Simulation summary

DFT (PBEsol) predicts that the band of the antisymmetric C-H stretch of CH3 bonded to Ir (2 modes per cell) at the reacting site before the step Me* + H* → CH4 (earlier: CH4 dissociates at a bond to H) on bare Ir(111) (1.0 nm² cell) (remark: not checked against measurements) has an infrared intensity (per cell, field normal to the surface) of 0.0 km/mol.
DFT (PBEsol) gives the band of the twist of BH2 bonded to Si and Sn (mixed with the bend of SiH bonded to B, two Si and Sn; one mode per cell) at the reacting site after the step BH3(g) → BH2* + H* (at the two atoms of one dimer (bare Si and bare Sn)) on clean, 2×1-reconstructed (001) face of silicon (2.4 nm² cell) (remark: not checked against measurements; the product may have lower forms) an infrared intensity (per cell, field normal to the surface) of 0.0 km/mol.
rev-vdW-DF2 gives the band of the C-C stretch of CH bonded to two C, Pt and Ru (mixed with the bend of CH bonded to two C, Pt and Ru; the lower in wavenumber of 2 such; 2 modes per cell) at the reacting site after the step Pt(MeCp)Me3 → C9H15Pt* + H* (Pt(MeCp)Me3 dissociates at a C-H bond of the ring's methyl) on bare Ru(0001) (1.0 nm² cell) (remark: not checked against measurements; the product may have lower forms) an infrared intensity (per cell, field normal to the surface) of 3.9 km/mol.
DFT (PBEsol) gives the band of the rock of CH3 bonded to N (the 3rd highest in wavenumber of 3 such; 4 modes per cell) at the reacting site after the step O-H* + HfCp(NMe2)3 → O-Hf(C5H5)(NMe2)2* + HNMe2 on α-cristobalite SiO₂(101) surface with 4.9 single silanol groups per nm² (1.6 nm² cell) (remark: not checked against measurements; the product may have lower forms) an infrared intensity (per cell, field normal to the surface) of 40 km/mol.
DFT (PBEsol) gives the band of the bend of CH bonded to two C and Ta (the lower in wavenumber of 2 such; one mode per cell) at the reacting site after the step RuCp2 → Ru(C5H5)* + C5H5* on bare Ta(110) surface (1.2 nm² cell) (remark: not checked against measurements; the product may have lower forms) an infrared intensity (per cell, field normal to the surface) of 1.3 km/mol.
DFT (PBEsol) gives the band of the symmetric Si-C stretch of CH3 bonded to Si (one mode per cell) at the reacting site after the step O-H* + SiMe2(NMe2)2 → O-SiMe2(NMe2)* + HNMe2 on hydroxylated α-Al₂O₃(0001) (15.3 bridging OH/nm²) (1.4 nm² cell) (remark: not checked against measurements; the product may have lower forms; rough, from few k-points) an infrared intensity (per cell, summed over both in-plane directions) of 120 km/mol.
rev-vdW-DF2 gives the band of the umbrella of CH3 bonded to Mo and Si (mixed with the antisymmetric deformation of CH3 bonded to Mo and Si; 3 modes per cell) at the reacting site after the step SiMe3(NMe2) → SiMe3* + NMe2* on bare Mo(110) surface (1.1 nm² cell) (remark: not checked against measurements; the product may have lower forms) an infrared intensity (per cell, field normal to the surface) of 1.6 km/mol.
r2SCAN+rVV10 predicts that the band of the skeletal bend at Mo bonded to five F and three Rh (mixed with the skeletal bend at Rh bonded to F and 9 Rh; skeletal bend at Rh bonded to F, Mo and 9 Rh; the lower in wavenumber of 2 such; one mode per cell) at the reacting site after the step MoF6 → MoF5* + F* on bare Rh(111) surface (1.0 nm² cell) (remark: not checked against measurements; the product may have lower forms) has an infrared intensity (per cell, field normal to the surface) of 0.0 km/mol.
DFT (PBEsol) gives the band of the rock of CH3 bonded to N (the 3rd highest in wavenumber of 3 such; one mode per cell) at the reacting site after the step Hf(NMe2)4 → Hf(NMe2)3* + NMe2* on clean GaN(101̄0) slab (1.0 nm² cell) (remark: not checked against measurements; the product may have lower forms) an infrared intensity (per cell, field normal to the surface) of 0.2 km/mol.
rev-vdW-DF2 gives the band of the symmetric W-F stretch of F bonded to W (one mode per cell) at the reacting site after the step O-H* + WF6 → O-WF5* + HF on hydroxylated monoclinic HfO2(-111), with 2.3 terminal OH and 2.3 bridging OH per nm² (1.3 nm² cell) (remark: not checked against measurements; other bonds also changed, which the equation doesn't show; the product may have lower forms) an infrared intensity (per cell, field normal to the surface) of 45 km/mol.
r2SCAN+rVV10 gives the band of the antisymmetric N-H stretch of weakly hydrogen-bonded NH2 bonded to Hf and Si (one mode per cell) at the reacting site before the step N-Hf(NH2)(NEtMe)2* + NH3 → N-Hf(NH2)2(NEtMe)* + HNEtMe (earlier: Hf(NEtMe)4 binds at N-H and loses NEtMe as HNEtMe, then NH3 replaces the grafted group's NEtMe with NH2, releasing HNEtMe) on β-Si₃N₄(0001) covered with NH₂ (6.0 nm⁻²) and NH (6.0 nm⁻²) (1.5 nm² cell) (remark: not checked against measurements) an infrared intensity (per cell, field normal to the surface) of 0.2 km/mol.
DFT (PBEsol) gives the band of the O-H stretch of hydrogen-bonded OH bonded to Hf and two La (one mode per cell) at the reacting site after the step O-H* + HfCl4 → O-HfCl3* + HCl on hydroxylated (0001) surface of hexagonal La₂O₃ with 10.0 OH groups per square nanometer (1.2 nm² cell) (remark: not checked against measurements; one of several forms of this termination; the product may have lower forms; rough, from few k-points) an infrared intensity (per cell, summed over both in-plane directions) of 2300 km/mol.
r2SCAN+rVV10 gives the band of the Al-Mo stretch of Mo bonded to four Al and four Cl (mixed with the motion of the slab's own bonds; Al-Cl stretch of Cl bonded to Al and Mo; one mode per cell) at the reacting site after the step MoCl5 → MoCl4* + Cl* on bare Al(111) surface (1.1 nm² cell) (remark: not checked against measurements; the product may have lower forms) an infrared intensity (per cell, field normal to the surface) of 1.3 km/mol.
rev-vdW-DF2 gives the band of the symmetric As-H stretch of AsH2 bonded to Si (one mode per cell) at the reacting site after the step AsH3(g) → AsH2* + H* (at the two atoms of one dimer (bare Si and bare Si)) on clean Si₀.₂₅Ge₀.₇₅(001)-(2×1) surface (2.5 nm² cell) (remark: not checked against measurements; the product may have lower forms) an infrared intensity (per cell, field normal to the surface) of 0.0 km/mol.
DFT (PBEsol) predicts that the band of the bend of OH bonded to Ga and In (the 2nd highest in wavenumber of 3 such; one mode per cell) at the reacting site before the step O-H* + AlMe3 → O-AlMe2* + CH4 on amorphous InGaZnO₄ slab bearing 6.9 OH per square nanometer of surface (1.2 nm² cell) (remark: not checked against measurements; one small patch, and a learned potential made the glass; rough, from few k-points) has an infrared intensity (per cell, summed over both in-plane directions) of 130 km/mol.
DFT (PBEsol) predicts that the band of the symmetric Mo-O stretch of O bonded to Mo and Zn (one mode per cell) at the reacting site after the step O-H* + MoO2Cl2 → O-MoO2Cl* + HCl on hydroxylated wurtzite ZnO(0001), with 5.6 bridging OH per nm² (1.1 nm² cell) (remark: not checked against measurements; the slab has an unscreened polarization field; the product may have lower forms) has an infrared intensity (per cell, field normal to the surface) of 40 km/mol.